Relaxed structures from a DFT study of interstitial Zn at the P core of the Lomer edge dislocation in GaP (F-43m)

They can include metastable forms and reference structures, such as a clean host or a free molecule. Learned potentials proposed many of the starting structures, and made any amorphous part.

The defect in the dipole's cell (Ga280P280Zn), relaxed in r2SCAN:
561
Lattice="19.1433 -19.3605 -1.9294 19.1434 19.3605 1.9258 0 0 15.4207" pbc="T T T"
Ga 27.297 -6.129 -0.07
Ga 31.404 -6.13 -0.069
Ga 19.17 -17.299 -0.002
P 17.371 -15.861 -0.002
P 21.184 -15.922 -0.003
Ga 19.653 -11.771 -0.003
Ga 23.476 -11.824 -0.01
Ga 15.905 -11.67 -0.002
Ga 12.145 -11.505 -0.002
P 25.478 -10.486 -0.02
P 21.59 -10.39 -0.004
P 10.207 -10.253 -0.001
P 14.076 -10.259 -0.002
P 17.818 -10.336 -0.002
Ga 8.296 -6.414 -0.001
Ga 12.118 -6.413 -0.002
Ga 15.868 -6.309 -0.002
Ga 19.585 -6.222 -0.003
Ga 23.434 -6.21 -0.006
P 10.207 -5.159 -0.001
P 6.461 -5.023 -0.001
P 13.953 -5.023 -0.002
P 17.652 -4.839 -0.003
P 21.459 -4.826 -0.003
P 25.319 -4.746 -0.013
P 29.351 -4.686 0.008
P 33.382 -4.746 -0.013
Ga 8.996 -1.191 -0.002
Ga 11.417 -1.19 -0.001
Ga 5.326 -0.792 -0.001
Ga 15.088 -0.792 -0.002
Ga 1.473 -0.713 -0.001
Ga 18.942 -0.713 -0.003
Ga 22.821 -0.663 -0.003
Ga 35.88 -0.662 -0.005
Ga 26.747 -0.549 -0.013
Ga 31.954 -0.549 -0.013
P 18.794 -18.644 1.926
Ga 21.392 -14.557 1.925
Ga 17.585 -14.502 1.925
P 23.401 -13.209 1.925
P 19.544 -13.137 1.925
P 15.835 -12.993 1.926
Ga 25.416 -9.101 1.924
Ga 10.207 -8.963 1.926
Ga 14.065 -8.967 1.926
Ga 17.817 -8.997 1.925
Ga 21.586 -9 1.925
P 8.274 -7.703 1.927
P 12.14 -7.703 1.926
P 15.943 -7.624 1.926
P 19.681 -7.59 1.925
P 23.518 -7.615 1.925
P 27.355 -7.59 1.925
Zn 29.352 -6.189 1.925
Ga 10.207 -3.881 1.926
Ga 6.578 -3.716 1.927
Ga 13.835 -3.716 1.926
Ga 17.461 -3.482 1.925
Ga 21.277 -3.45 1.925
Ga 25.214 -3.349 1.924
Ga 33.487 -3.349 1.924
Ga 29.35 -3.152 1.926
P 8.451 -2.428 1.926
P 11.962 -2.427 1.926
P 4.921 -2.128 1.927
P 15.493 -2.128 1.926
P 19.278 -2.063 1.925
P 23.13 -2.026 1.925
P 35.571 -2.025 1.924
P 27.116 -1.885 1.925
P 31.584 -1.885 1.924
Ga 7.858 1.828 1.926
Ga 12.557 1.828 1.926
Ga 3.884 2.01 1.927
Ga 16.53 2.01 1.925
Ga 20.388 2.061 1.925
Ga 24.166 2.129 1.925
Ga 34.535 2.13 1.924
Ga 27.703 2.575 1.924
Ga 30.999 2.576 1.924
P 10.207 2.978 1.925
P 5.988 3.326 1.926
P 14.427 3.325 1.925
P 18.374 3.438 1.925
P 22.187 3.499 1.925
P 25.759 3.772 1.925
P 32.943 3.774 1.924
P 29.351 4.124 1.924
Ga 8.258 7.391 1.921
Ga 12.158 7.39 1.921
Ga 16.082 7.536 1.918
Ga 19.906 7.589 1.925
Ga 23.652 7.69 1.925
Ga 27.413 7.855 1.925
P 10.208 8.852 1.904
P 14.082 8.873 1.909
P 17.968 8.97 1.925
P 21.74 9.024 1.925
P 25.482 9.101 1.925
Ga 19.973 13.139 1.925
Ga 23.689 13.051 1.925
Ga 16.124 13.151 1.923
P 18.099 14.535 1.926
P 21.905 14.521 1.925
P 29.351 -4.684 3.845
Ga 19.171 -17.299 3.854
P 17.372 -15.859 3.854
P 21.184 -15.922 3.853
Ga 19.654 -11.77 3.853
Ga 23.477 -11.823 3.859
Ga 15.906 -11.669 3.853
Ga 12.145 -11.505 3.854
P 25.478 -10.486 3.869
P 21.59 -10.389 3.853
P 10.207 -10.252 3.854
P 14.076 -10.258 3.853
P 17.818 -10.336 3.853
Ga 8.296 -6.414 3.854
Ga 12.118 -6.414 3.854
Ga 15.868 -6.31 3.853
Ga 19.585 -6.222 3.853
Ga 23.434 -6.21 3.856
Ga 27.297 -6.128 3.919
Ga 31.404 -6.129 3.919
P 10.207 -5.159 3.854
P 6.461 -5.023 3.854
P 13.953 -5.023 3.854
P 17.652 -4.839 3.853
P 21.459 -4.826 3.853
P 25.319 -4.746 3.862
P 33.382 -4.746 3.861
Ga 8.996 -1.191 3.854
Ga 11.417 -1.19 3.854
Ga 5.326 -0.792 3.855
Ga 15.088 -0.792 3.854
Ga 1.473 -0.713 3.855
Ga 18.942 -0.713 3.854
Ga 22.821 -0.663 3.854
Ga 35.88 -0.662 3.852
Ga 26.747 -0.549 3.862
Ga 31.954 -0.549 3.861
P 7.426 0.514 3.854
P 12.988 0.514 3.854
P 3.522 0.665 3.855
P 16.893 0.665 3.853
P 20.764 0.716 3.853
P 24.638 0.802 3.857
P 34.064 0.802 3.855
P 28.23 1.297 3.854
P 30.472 1.298 3.854
Ga 10.208 4.439 3.854
Ga 6.145 4.706 3.854
Ga 14.27 4.705 3.854
Ga 18.167 4.803 3.853
Ga 21.974 4.857 3.853
Ga 25.661 5.093 3.853
Ga 33.041 5.094 3.852
Ga 29.351 5.369 3.853
P 8.245 5.957 3.854
P 12.17 5.957 3.854
P 16.158 6.15 3.854
P 20.014 6.223 3.853
P 23.723 6.367 3.853
P 27.418 6.574 3.852
P 31.283 6.575 3.852
Ga 10.209 10.23 3.854
Ga 14.145 10.257 3.854
Ga 17.972 10.36 3.853
Ga 21.741 10.363 3.853
Ga 25.492 10.393 3.852
P 16.041 11.746 3.853
P 23.614 11.736 3.853
P 12.207 11.768 3.854
P 19.876 11.77 3.853
Ga 18.281 15.911 3.853
Ga 22.097 15.878 3.853
P 20.279 17.298 3.853
P 18.794 -18.643 5.782
Ga 21.392 -14.558 5.783
Ga 17.588 -14.498 5.78
P 23.4 -13.212 5.786
P 19.547 -13.135 5.78
P 15.836 -12.991 5.781
Ga 10.207 -8.963 5.781
Ga 14.067 -8.966 5.781
Ga 17.821 -8.996 5.781
Ga 21.594 -8.999 5.781
Ga 25.469 -9.041 5.79
P 8.273 -7.703 5.782
P 12.141 -7.703 5.781
P 15.946 -7.624 5.781
P 19.687 -7.59 5.781
P 23.527 -7.614 5.782
P 27.404 -7.585 5.807
Ga 10.207 -3.881 5.782
Ga 6.578 -3.716 5.782
Ga 13.836 -3.716 5.781
Ga 17.461 -3.482 5.781
Ga 21.277 -3.449 5.782
Ga 25.205 -3.343 5.796
Ga 33.496 -3.344 5.795
Ga 29.349 -3.171 5.778
P 8.451 -2.428 5.782
P 11.962 -2.428 5.782
P 4.921 -2.128 5.783
P 15.493 -2.128 5.781
P 19.278 -2.063 5.781
P 23.128 -2.023 5.784
P 35.573 -2.023 5.782
P 27.115 -1.892 5.792
P 31.585 -1.893 5.791
Ga 7.858 1.828 5.782
Ga 12.557 1.827 5.782
Ga 3.885 2.01 5.783
Ga 16.53 2.01 5.782
Ga 20.388 2.061 5.782
Ga 24.165 2.132 5.787
Ga 34.537 2.133 5.785
Ga 27.702 2.576 5.782
Ga 31 2.577 5.782
P 10.207 2.978 5.783
P 5.988 3.326 5.783
P 14.426 3.325 5.782
P 18.374 3.438 5.782
P 22.186 3.501 5.782
P 25.758 3.774 5.781
P 32.943 3.775 5.781
P 29.351 4.125 5.781
Ga 8.258 7.391 5.787
Ga 12.157 7.391 5.787
Ga 16.082 7.536 5.788
Ga 19.904 7.591 5.78
Ga 23.652 7.691 5.78
Ga 27.413 7.855 5.78
P 10.208 8.852 5.804
P 14.081 8.873 5.799
P 17.967 8.971 5.781
P 21.74 9.025 5.78
P 25.481 9.102 5.78
Ga 19.973 13.139 5.781
Ga 23.689 13.051 5.78
Ga 16.124 13.15 5.785
P 18.099 14.535 5.781
P 21.905 14.521 5.781
Ga 19.172 -17.297 7.709
P 17.38 -15.851 7.708
P 21.186 -15.922 7.709
Ga 19.656 -11.769 7.708
Ga 23.486 -11.812 7.711
Ga 15.907 -11.668 7.709
Ga 12.146 -11.504 7.709
P 25.486 -10.469 7.714
P 21.593 -10.388 7.708
P 10.207 -10.252 7.709
P 14.077 -10.258 7.709
P 17.82 -10.335 7.709
Ga 8.295 -6.414 7.709
Ga 12.119 -6.414 7.709
Ga 15.87 -6.309 7.709
Ga 19.591 -6.221 7.709
Ga 23.45 -6.205 7.709
Ga 27.383 -6.113 7.719
Ga 31.319 -6.113 7.718
P 10.207 -5.16 7.709
P 6.46 -5.024 7.709
P 13.954 -5.023 7.709
P 17.656 -4.84 7.708
P 21.467 -4.826 7.708
P 25.352 -4.765 7.708
P 33.35 -4.764 7.708
P 29.351 -4.649 7.706
Ga 8.996 -1.191 7.71
Ga 11.417 -1.19 7.709
Ga 5.326 -0.792 7.71
Ga 15.088 -0.792 7.709
Ga 1.472 -0.713 7.711
Ga 18.943 -0.712 7.709
Ga 22.824 -0.659 7.712
Ga 35.878 -0.658 7.711
Ga 26.751 -0.556 7.713
Ga 31.949 -0.556 7.712
P 7.426 0.513 7.71
P 12.988 0.513 7.709
P 3.522 0.665 7.711
P 16.892 0.665 7.709
P 20.764 0.717 7.71
P 24.637 0.808 7.718
P 34.065 0.808 7.716
P 28.229 1.296 7.709
P 30.472 1.296 7.709
Ga 10.208 4.44 7.711
Ga 6.147 4.706 7.712
Ga 14.268 4.706 7.711
Ga 18.167 4.802 7.711
Ga 21.969 4.863 7.707
Ga 25.66 5.095 7.708
Ga 33.041 5.096 7.708
Ga 29.351 5.37 7.708
P 8.245 5.957 7.716
P 12.17 5.957 7.715
P 16.159 6.147 7.715
P 20.011 6.226 7.708
P 23.722 6.368 7.708
P 27.418 6.576 7.708
P 31.283 6.576 7.707
Ga 10.208 10.322 7.716
Ga 14.09 10.319 7.72
Ga 17.964 10.361 7.709
Ga 21.737 10.364 7.708
Ga 25.491 10.394 7.708
P 16.031 11.746 7.711
P 23.612 11.736 7.708
P 12.155 11.776 7.736
P 19.87 11.77 7.709
Ga 18.28 15.911 7.71
Ga 22.096 15.878 7.709
P 20.279 17.298 7.709
P 18.794 -18.644 9.634
Ga 21.394 -14.556 9.636
Ga 17.588 -14.498 9.637
P 23.403 -13.209 9.635
P 19.547 -13.134 9.636
P 15.836 -12.991 9.637
Ga 10.207 -8.963 9.637
Ga 14.067 -8.966 9.636
Ga 17.822 -8.996 9.636
Ga 21.597 -8.997 9.635
Ga 25.482 -9.026 9.635
Ga 29.351 -9.03 9.635
P 8.273 -7.703 9.637
P 12.141 -7.703 9.636
P 15.946 -7.624 9.636
P 19.689 -7.59 9.636
P 23.53 -7.612 9.635
P 27.414 -7.564 9.635
Ga 10.207 -3.881 9.636
Ga 6.577 -3.717 9.637
Ga 13.837 -3.716 9.636
Ga 17.464 -3.483 9.636
Ga 21.285 -3.449 9.635
Ga 25.224 -3.362 9.635
Ga 33.478 -3.362 9.635
Ga 29.351 -3.218 9.636
P 8.45 -2.429 9.636
P 11.963 -2.428 9.637
P 4.919 -2.129 9.637
P 15.495 -2.129 9.636
P 19.283 -2.064 9.636
P 23.141 -2.028 9.635
P 35.56 -2.027 9.634
P 27.145 -1.914 9.635
P 31.557 -1.914 9.635
Ga 7.859 1.828 9.638
Ga 12.556 1.827 9.637
Ga 3.886 2.01 9.638
Ga 16.529 2.011 9.637
Ga 20.386 2.062 9.637
Ga 24.151 2.142 9.636
Ga 34.548 2.142 9.634
Ga 27.699 2.577 9.635
Ga 31.002 2.578 9.635
P 10.208 2.977 9.638
P 5.99 3.325 9.639
P 14.425 3.325 9.638
P 18.373 3.437 9.638
P 22.177 3.51 9.636
P 25.755 3.775 9.635
P 32.946 3.776 9.635
P 29.35 4.124 9.635
Ga 8.267 7.409 9.639
Ga 12.148 7.409 9.639
Ga 16.072 7.547 9.64
Ga 19.902 7.591 9.636
Ga 23.651 7.692 9.635
Ga 27.412 7.857 9.635
P 10.207 8.877 9.64
P 14.072 8.891 9.643
P 17.965 8.972 9.637
P 21.738 9.025 9.636
P 25.48 9.102 9.635
Ga 19.966 13.139 9.636
Ga 23.687 13.051 9.636
Ga 16.108 13.156 9.638
P 18.091 14.534 9.636
P 21.901 14.52 9.636
Ga 19.17 -17.3 11.562
P 17.372 -15.859 11.562
P 21.183 -15.924 11.561
Ga 19.656 -11.769 11.564
Ga 23.486 -11.813 11.56
Ga 15.907 -11.668 11.564
Ga 12.145 -11.504 11.564
P 25.486 -10.469 11.556
P 21.593 -10.388 11.562
P 10.207 -10.252 11.565
P 14.077 -10.258 11.564
P 17.819 -10.335 11.564
Ga 8.295 -6.414 11.565
Ga 12.119 -6.413 11.564
Ga 15.87 -6.309 11.564
Ga 19.591 -6.221 11.563
Ga 23.45 -6.204 11.561
Ga 27.383 -6.112 11.551
Ga 31.319 -6.113 11.551
P 10.207 -5.159 11.564
P 6.459 -5.024 11.565
P 13.954 -5.023 11.564
P 17.656 -4.84 11.563
P 21.467 -4.826 11.563
P 25.352 -4.764 11.562
P 33.35 -4.765 11.562
P 29.351 -4.649 11.566
Ga 8.996 -1.192 11.564
Ga 11.416 -1.19 11.564
Ga 5.326 -0.792 11.564
Ga 15.089 -0.792 11.563
Ga 1.472 -0.713 11.564
Ga 18.943 -0.713 11.562
Ga 22.824 -0.66 11.559
Ga 35.878 -0.659 11.558
Ga 26.751 -0.555 11.558
Ga 31.949 -0.556 11.558
P 7.427 0.512 11.564
P 12.988 0.512 11.564
P 3.522 0.664 11.565
P 16.893 0.664 11.563
P 20.766 0.715 11.562
P 24.637 0.809 11.553
P 34.065 0.809 11.552
P 28.229 1.296 11.561
P 30.472 1.296 11.561
Ga 10.208 4.444 11.564
Ga 6.149 4.71 11.565
Ga 14.265 4.709 11.564
Ga 18.165 4.804 11.564
Ga 21.969 4.863 11.565
Ga 25.66 5.096 11.562
Ga 33.042 5.097 11.562
Ga 29.351 5.371 11.561
P 8.248 5.963 11.564
P 12.167 5.963 11.564
P 16.156 6.151 11.564
P 20.011 6.226 11.565
P 23.721 6.368 11.563
P 27.417 6.576 11.563
P 31.283 6.576 11.562
Ga 14.077 10.334 11.564
Ga 17.96 10.363 11.564
Ga 21.735 10.364 11.563
Ga 25.49 10.394 11.563
P 16.028 11.748 11.564
P 23.611 11.736 11.563
P 12.144 11.796 11.564
P 19.869 11.77 11.564
Ga 18.273 15.911 11.564
Ga 22.093 15.877 11.563
P 20.275 17.296 11.563
P 18.794 -18.644 13.49
Ga 21.391 -14.559 13.488
Ga 17.584 -14.502 13.49
P 23.399 -13.213 13.484
P 19.544 -13.137 13.49
P 15.835 -12.993 13.491
Ga 10.207 -8.963 13.492
Ga 14.067 -8.966 13.491
Ga 17.821 -8.996 13.491
Ga 21.594 -8.999 13.49
Ga 25.468 -9.041 13.479
P 8.273 -7.703 13.492
P 12.141 -7.703 13.492
P 15.946 -7.624 13.491
P 19.687 -7.59 13.49
P 23.526 -7.614 13.488
P 27.403 -7.585 13.463
Ga 10.207 -3.881 13.492
Ga 6.578 -3.717 13.492
Ga 13.835 -3.716 13.491
Ga 17.461 -3.482 13.49
Ga 21.277 -3.45 13.489
Ga 25.204 -3.343 13.474
Ga 33.496 -3.344 13.474
Ga 29.349 -3.173 13.494
P 8.451 -2.429 13.492
P 11.962 -2.427 13.492
P 4.921 -2.129 13.492
P 15.493 -2.128 13.491
P 19.278 -2.063 13.49
P 23.128 -2.024 13.488
P 35.573 -2.023 13.486
P 27.114 -1.892 13.478
P 31.586 -1.893 13.478
Ga 7.859 1.827 13.491
Ga 12.557 1.827 13.491
Ga 3.885 2.01 13.492
Ga 16.53 2.01 13.49
Ga 20.389 2.059 13.489
Ga 24.164 2.132 13.485
Ga 34.537 2.133 13.483
Ga 27.702 2.576 13.487
Ga 31 2.577 13.487
P 10.208 2.977 13.49
P 5.989 3.325 13.49
P 14.426 3.325 13.489
P 18.376 3.436 13.489
P 22.186 3.501 13.49
P 25.758 3.774 13.489
P 32.943 3.775 13.488
P 29.351 4.125 13.489
Ga 8.267 7.409 13.49
Ga 12.148 7.409 13.49
Ga 16.072 7.547 13.488
Ga 19.902 7.592 13.492
Ga 23.651 7.692 13.491
Ga 27.412 7.856 13.491
P 10.207 8.877 13.489
P 14.072 8.891 13.485
P 17.965 8.972 13.491
P 21.738 9.025 13.491
P 25.481 9.102 13.491
Ga 19.966 13.139 13.491
Ga 23.687 13.051 13.491
Ga 16.108 13.156 13.49
P 18.091 14.534 13.491
P 21.901 14.52 13.491
P 7.426 0.513 15.419
P 12.988 0.513 15.419
P 3.522 0.665 15.42
P 16.892 0.665 15.418
P 20.764 0.716 15.418
P 24.638 0.802 15.414
P 34.064 0.802 15.413
P 28.23 1.297 15.416
P 30.472 1.298 15.416
Ga 10.208 4.44 15.417
Ga 6.146 4.706 15.417
Ga 14.269 4.705 15.416
Ga 18.168 4.801 15.416
Ga 21.974 4.858 15.418
Ga 25.661 5.093 15.417
Ga 33.041 5.094 15.417
Ga 29.351 5.369 15.417
P 8.245 5.957 15.413
P 12.17 5.957 15.413
P 16.16 6.146 15.412
P 20.014 6.223 15.418
P 23.723 6.367 15.418
P 27.418 6.574 15.418
P 31.283 6.574 15.417
Ga 10.208 10.322 15.413
Ga 14.09 10.318 15.409
Ga 17.964 10.361 15.419
Ga 21.737 10.364 15.418
Ga 25.491 10.394 15.418
P 16.031 11.746 15.417
P 23.612 11.736 15.418
P 12.155 11.775 15.393
P 19.87 11.77 15.418
Ga 18.28 15.911 15.417
Ga 22.097 15.878 15.418
P 20.279 17.297 15.418
